Calculated properties

According to harmonic transition-state theory on rev-vdW-DF2, the reaction cyclo[CH2CH2CH2CH2CH2CH2]* → cyclo[CH2CH2CH2CH2CH2CH]* + H* on Ru(10-11) (remark: this method missed its lab check on barriers) has a log10 of the forward rate constant in s⁻¹ (200 °C) of 7.9, a log10 of the forward rate constant in s⁻¹ (300 °C) of 8.7, a log10 of the forward rate constant in s⁻¹ (400 °C) of 9.3, a log10 of the backward rate constant in s⁻¹ (300 °C, per site at unit coverages) of 5.4 and a log10 of the reaction probability per collision from the gas (300 °C) of -0.4.
According to harmonic transition-state theory on optB88-vdW//rev-vdW-DF2, the reaction MoH(NH2)Cp2* + H* → Mo(NH2)Cp2* + H2* on Mo/N-terminated β-Mo2N(001) (remark: the same calculation in rev-vdW-DF2 missed its lab check on barriers; further bonds break past the saddle) has a log10 of the forward rate constant in s⁻¹ (200 °C, per site at unit coverages) of 0.7, a log10 of the forward rate constant in s⁻¹ (300 °C, per site at unit coverages) of 3.0, a log10 of the forward rate constant in s⁻¹ (400 °C, per site at unit coverages) of 4.6 and a log10 of the backward rate constant in s⁻¹ (300 °C, per site at unit coverages) of 7.1.
According to DFT-PBEsol, the fcc Cu(111) / 4 atomic planes of fcc Ir(111) / fcc Cu(111) junction (listed from the bottom up, matched at 13:12:13 surface cells, strained by up to 2.1%, each crystal's close-packed rows turned from the last one's by 16° then 16°, the two leads aligned) (remark: the same calculation in r2SCAN missed its lab check; an idealized interface) has a work of adhesion (between the Ir and the upper Cu) of 3.50 J/m².
According to r2SCAN+rVV10, antipolar orthorhombic (Pbca) ZrO2 with Si on 3.12% of the cation sites (stress-free, one quasi-random Zr31SiO64 cell) (remark: not checked against measurements) has an energy relative to the polar Pca21 phase of -0.7 meV per formula unit.
At the r2SCAN+rVV10 level, the 180° domain wall on (100) in tetragonal PbTiO3 (at -2% biaxial strain across the polar axis) shows a mean bond length of Ti (inside a domain) of 1.914 Å, a mean bond length of Pb (inside a domain) of 2.622 Å, a mean bond length of Ti (at the wall) of 1.912 Å, a mean bond length of Pb (at the wall) of 2.724 Å, a mean bond length of Pb (at the moving wall's transition state) of 2.745 Å and a mean bond length of Ti (at the moving wall's transition state) of 2.014 Å.
According to DFT-r2SCAN, a boron-on-silicon substitution in zincblende GeSi (F4̄3m) has a Bader charge of the B atom (defect charge -1) of -0.31 e.
At the optB88-vdW//rev-vdW-DF2 level, layer of Al adatoms on the (211) surface of Ir (1.09 nm² cell) (remark: not checked against measurements) shows a mean formation energy per adsorbate (16.4 per nm², against Al(s)) of -1.11 eV.
At the ωB97M-V/SMD//B3LYP-D4 with no outer waters level, aqueous [Cu(C2O4)(H2O)]⁻ (distorted T-shaped, singlet, ligand bound by 2 carboxyl O; ligand, in any protonation state: oxalate) shows a HOMO energy of -8.289 eV, a LUMO energy (may be a diffuse state) of 0.639 eV, a continuum solvation energy of -379.4 kJ/mol and a dipole moment (about the center of mass) of 19.88 D.
At the DFT-HSE06 level, vacant O site near the boundary between non-crystalline SiO₂ and non-crystalline InGaZnO₄ (model 2) (1.2 Å into the amorphous InGaZnO4 from interface 1, total charge +2, reaction: H in the O vacancy + H on a nearby anion → the vacancy + H2) (remark: one path at one site in one model; the reactants have a lower arrangement; not checked against measurements) shows a forward barrier of 1.01 eV and a reaction energy (final less initial state) of 0.85 eV.
At the HSE06 on r2SCAN geometries level, an H atom (neighbours In at 1.82 Å (which has 4 O), In at 2.29 Å (4 O); nearest O at 2.79 and 2.90 Å) at an O vacancy holding one H (charge +1; as H on metal; the missing O was bonded to 3 In; nearest metals In at 2.1 Å, In at 2.2 Å, In at 2.9 Å, In at 3.5 Å and Zn at 3.6 Å) in amorphous In-Zn oxide (In:Zn = 1:5) (remark: such values missed their lab check, which had only other elements; a learned potential made the glass) shows a quadrupole coupling C_Q of ²H of 0.052 MHz and a field-gradient asymmetry η of 0.18.
At the HISS level, a phosphorus-on-oxygen substitution in IGZO (P2/m) (with its cations ordered, on the O site with 3 In + 1 Zn neighbours at a mean 2.12 Å, net spin 0 μB at charge +7 and 1 μB at charge +6, in a metastable form at charge +6) (remark: it has rearranged away from the named sites; one charge is never the lowest (negative U); an unsure charge correction; from an extrapolated curve; such values missed their lab check) shows a relaxation energy (charge +6, from the geometry of charge +7) of 1.15 eV and a Huang Rhys factor (charge +6, from the geometry of charge +7) of 51.
At the optB88-vdW on rev-vdW-DF2 geometries level, an ordered monolayer of the thiol C4H10S (R-SH → RS* + H*, R = butyl, H* on a surface anion) on bare rutile SnO2(110) (4.66 molecules per nm², 2 per cell) (remark: this kind of calculation missed its lab check; sensitive to the slab's thickness; such changes were mostly too negative; the slab's gap closes, so charge may pass between its sides) shows a change in work function on coating (the step in the vacuum level, with no band bending) of -2.53 eV.
According to r2SCAN + T-matrix and Boltzmann transport, In on Al's site in α-Al2O3 (R-3c) (charge -2, In relaxed off the site, no free-carrier scattering, 1e20 defects/cm³) (remark: this method missed its lab check on dopants that give free carriers; the defect's scattering is probably a little low) has a mean phonon-defect scattering rate from the force-constant change alone (2 THz) of 1.6 ns⁻¹, a mean phonon-defect scattering rate from the force-constant change alone (3 THz) of 7.7 ns⁻¹, a mean phonon-defect scattering rate from the force-constant change alone (4 THz) of 24 ns⁻¹, a mean phonon-defect scattering rate from the force-constant change alone (6 THz) of 250 ns⁻¹, a mean phonon-defect scattering rate from the force-constant change alone (8 THz) of 220 ns⁻¹ and a mean phonon-defect scattering rate from the force-constant change alone (12 THz) of 270 ns⁻¹.
According to transition-state theory on r2SCAN+rVV10, Mo(CO)6 adsorbed on a full inhibitor layer of 3-hexyne (bound by hexyne → C6H9* + ½ H2; 3.4 per nm²), less one molecule per cell, on bare W(110) (1.48 nm² cell, gas at 10 Pa) (remark: not checked against measurements; the adsorbed molecule has taken so much charge that it has all but reacted; with estimated vibrations) has a log10 of the equilibrium fractional coverage by the intact molecule, ignoring reactions (250 °C) of 0.0.
According to DFT-r2SCAN, a boron-on-nitrogen substitution in wurtzite indium nitride (P6₃mc) has a Bader charge of the B atom (defect charge +2) of 0.91 e.
According to r2SCAN+rVV10, a 5-atom Mo cluster on Si(111), with one CH3 on each top Si atom (lowest heaped or upright form) has a shortest Mo-Mo distance within the cluster of 2.25 Å, a shortest distance to a surface H atom of 2.10 Å, a net Bader charge on the cluster of 0.21 e, a net Hirshfeld spin moment on the cluster of 0.0 μB and an adhesion energy against the free cluster frozen in this shape (positive if bound) of 1.34 eV.